Computed values

[r²SCAN] ScBrI₂ (space group #11): mean distance from the Sc site to its 9 nearest neighbours = 3.196 Å